Calculated properties

monoclinic Br3 Na4 Sb3 [Cm, No. 8] / PBEsol+D3(BJ) / computed band gap: 0.00 eV